Computed values

- interstitial O at the coincidence interface of Si-terminated NiSi2(111) with Ti-terminated TiN(111), one solute atom per 0.88 nm², matched at 7:12 surface cells, rotated by 10.9°, TiN strained by -2.8% and -2.8%: r2SCAN (remark: not checked against measurements; an idealized interface, with no sites tried inside the TiN) interstitial segregation energy from bulk NiSi<sub>2</sub> at the lowest-energy segregation site (negative if exothermic) -2.01 eV
- H interstitial located at the Sigma 11 (113)[1-10] symmetric tilt boundary in fluorite NiSi<sub>2</sub>, 0.72 nm² per solute atom: RPBE (remark: not checked against measurements) interstitial segregation energy from bulk NiSi<sub>2</sub> at the lowest-energy segregation site (negative if exothermic) -1.11 eV